First-principles data

Task: estimate the DFT (PBEsol) result for tetragonal InBN2 [P-4m2, no. 115] (remark: doubtful: the cell and its end members may not have kept one structure).
Answer: mixing energy relative to BN and InN in the F-43m structure 592.0 meV atom⁻¹